First-principles data

Within ωB97M-V/SMD//B3LYP-D4 with no outer waters, aqueous [TeF3(OH)] (seesaw, singlet) is found to have a partial charge on Te from IAO population analysis of 2.32 e, an average intrinsic atomic orbital (IAO) charge per F ligand of -0.64 e, a hydroxide ligand IAO charge of -0.41 e and an IAO charge on the most positive H of 0.427 e. [TeF4(OH)]⁻(aq) (distorted square-pyramidal geometry, singlet state) was studied in ωB97M-V/SMD//B3LYP-D4 with no outer waters, where its partial charge on Te from IAO population analysis equals 2.25 e, its average intrinsic atomic orbital (IAO) charge per F ligand equals -0.70 e, its hydroxide ligand IAO charge equals -0.47 e and its IAO charge on the most positive H equals 0.407 e.